{"formula": "clean (1̄11) face of HfO₂ in the monoclinic phase", "case": "surface Hf atom (bonded to 6 O and H, and to C of the adsorbate; 0.8 Å below the adsorbate-free surface's top heavy atom) beside intact adsorbed GaEt3, surface concentration Γ = 0.76 nm⁻²", "xc": "r2SCAN ΔSCF on r2SCAN+rVV10 geometries", "remark": "its lab check passed, but had no case like this; less sure for a transition metal in a compound", "Hf 4f7/2 CLS relative to the substrate component [eV]": 0.05, "initial-state term of ΔEB(Hf 4f7/2) relative to the substrate line [eV]": 0.07, "Hf 4f7/2 final-state shift vs. the substrate line [eV]": -0.02}